crystal & space group & functional & result \\
\hline
zinc tin antimonide (ZnSnSb2) & P-4m2 & r²SCAN+rVV10 & elastic stiffness constant C11 90.6 GPa; elastic stiffness constant C12 22.5 GPa; elastic stiffness constant C13 38.7 GPa; elastic stiffness constant C33 73.6 GPa; elastic stiffness constant C44 35.5 GPa; elastic stiffness constant C66 18.9 GPa \\
BiRuS & P21/c & DFT (r2SCAN) & elastic stiffness constant C46 -20.4 GPa \\
Sc6Ge2BiSe3 & C2/m & DFT (r2SCAN) & elastic stiffness constant C44 65.4 GPa; elastic stiffness constant C55 43.7 GPa; elastic stiffness constant C66 42.7 GPa; elastic stiffness constant C15 8.4 GPa; elastic stiffness constant C25 -4.5 GPa; elastic stiffness constant C35 -5.2 GPa \\
La2RhPdP2 & P-6m2 & DFT (r2SCAN) & elastic stiffness constant C11 196 GPa; elastic stiffness constant C12 123 GPa; elastic stiffness constant C13 63.5 GPa; elastic stiffness constant C33 165 GPa; elastic stiffness constant C44 38.9 GPa \\